DFT results

When a SrCrNiP2(100) slab (#119) (7.6 Å thick) is calculated with hybrid DFT (HSE06) (remark: doubtful), the work function is 3.6 eV.

We ran DFT (PBEsol) on a Ca5Mg(110) slab (#123) (5.6 Å thick) and found that its work function is 2.8 eV.

We ran rev-vdW-DF2 on a Sr4S3(10-11) slab (#166) (7.3 Å thick) and found that its work function is 3.4 eV.

We ran r2SCAN+rVV10 on a BaY2Ag3(110) slab (#123) (7.9 Å thick) and found that its work function is 2.9 eV.

When a V2CSn MAX phase(11-20) slab (#194) (6.2 Å thick) is calculated with r2SCAN+D3(BJ)-ATM+SOC, the work function is 4.1 eV.

We ran DFT (PBEsol) on an ordered Zr0.5Ti0.5PtSi(010) slab (#26) (14.9 Å thick) and found that its work function is 3.9 eV.

When a CaAuInGa(100) slab (#12) (5.2 Å thick) is calculated with hybrid DFT (HSE06), the work function is 3.3 eV.

When a Ni4Cu3Al(100) slab (#139) (3.6 Å thick) is calculated with DFT (PBEsol), the work function is 5.0 eV.

We ran DFT (PBEsol) on the (10-10) surface of BaNi2Ge (P63/mmc) (3.6 Å film) and found that its work function is 3.6 eV.

We ran DFT (r2SCAN) on a Ti2Mo2Ru(110) slab (#139) (8.7 Å thick) and found that its work function is 4.5 eV.

We ran DFT (r2SCAN) on the (101) surface of Ta8Mo (I4/mmm) (12.3 Å film) and found that its work function is 3.8 eV.

When a ZrTiGe(10-10) slab (#189) (18.3 Å thick) is calculated with DFT (r2SCAN), the work function is 3.6 eV.

We ran hybrid DFT (HSE06) on an Ir6CoGa5(001) slab (#71) (6.4 Å thick) (remark: doubtful) and found that its work function is 5.0 eV.

When a BaRhPtIn2(100) slab (#129) (4.6 Å thick) is calculated with HISS+SOC, the work function is 3.3 eV.

When an YSc2N(11-20) slab (#166) (4.9 Å thick) is calculated with DFT (r2SCAN), the work function is 3.1 eV.

We ran SG4 on a (001)-oriented slab of MgY2Se3 (thickness: approx. 9 Å, indexing: ordered cell, substitution: Lu for outermost Y) and found that its work function is 2.3 eV.

We ran DFT (r2SCAN) on a Ba2Au3(10-11) slab (#166) (12.2 Å thick) and found that its work function is 1.9 eV.

We ran hybrid DFT (HSE06) on a SrMg2Ag(001) slab (#63) (4.2 Å thick) and found that its work function is 2.9 eV.

When a CaY2Au3(110) slab (#123) (10.1 Å thick) is calculated with r2SCAN+SOC, the work function is 3.2 eV.

When a (100) film of Sc4Ga2O (about 8 Å thick (on the ordered crystal's own axes)) is calculated with r2SCAN-L, the work function is 3.1 eV.

We ran DFT (r2SCAN) on an Y2Hf2N3(001) slab (#12) (5.5 Å thick) and found that its work function is 3.7 eV.

When the (110) surface of IrCuO4 (I41md) (8.8 Å film) is calculated with DFT (PBEsol), the work function is 6.5 eV.

When the (001) surface of Hf2Ta3 (C2/m) (14.5 Å film) is calculated with OFR2, the work function is 3.4 eV.

When a Ti3Fe2Ga(110) slab (#123) (8.2 Å thick) is calculated with optB88-vdW, the work function is 4.1 eV.

We ran DFT (PBEsol) on a Ti3Cu2(110) slab (#139) (4.3 Å thick) and found that its work function is 4.4 eV.

We ran DFT (PBEsol) on a Zr3Ir(100) slab (#121) (13.3 Å thick) and found that its work function is 3.5 eV.

When a Sc2SbSe(001) slab (#59) (6.9 Å thick) is calculated with DFT (r2SCAN), the work function is 4.5 eV.

We ran hybrid DFT (HSE06) on a Nb4InC2P(11-20) slab (#187) (4.8 Å thick) and found that its work function is 3.9 eV.

We ran HSE12 on a CoNi5(110) slab (#123) (3.5 Å thick) (remark: doubtful: the run may have ended in a false, metastable or unconverged electronic or spin state) and found that its work function is 4.3 eV.

We ran DFT-LDA on a Ti2WNi(110) slab (#123) (10.9 Å thick) and found that its work function is 4.6 eV.

When a Ti2W2CN(100) slab (#119) (4.2 Å thick) is calculated with optPBE-vdW, the work function is 4.1 eV.

When a Ti4In2C(001) slab (#141) (19.1 Å thick) is calculated with HSE12s, the work function is 4.0 eV.